First-principles data

When hexagonal SrCdSi (P-6m2) is calculated with DFT (PBEsol), the density is 4.830 g/cm³, the mean distance to the nearest neighbour is 2.856 Å, the lattice constant a is 4.439 Å, the lattice constant c is 4.596 Å and the mean distance from the Cd site to its 3 nearest neighbours is 2.563 Å.

We ran EAM (force field) on Ag (ε_biax = -1.5% in the (001) plane) and found that its energy relative to the unstrained cell is 2.087 meV/atom and its mean in-plane stress, positive in tension is -1.364 GPa.

When trigonal HfWCN (P3m1) is calculated with DFT (PBEsol), the elastic constant C13 is 120.2 GPa, the elastic constant C33 is 788.7 GPa, the elastic constant C44 is 165.6 GPa, the Drude plasma energy (mean over directions) is 3.666 eV, the Drude plasma energy (in the basal plane) is 4.383 eV and the resistivity times mean free path, ρλ (mean over directions) is 15.44 10⁻¹⁶ Ω m².

We ran DFT (PBEsol) on tetragonal PbWO4 and found that its elastic constant C33 is 95.15 GPa, its elastic constant C44 is 23.20 GPa, its Poisson's ratio (Hill average) is 0.349, its longitudinal speed of sound in a polycrystal is 3.566 km/s, its transverse speed of sound in a polycrystal is 1.719 km/s and its elastic Debye temperature is 234.2 K.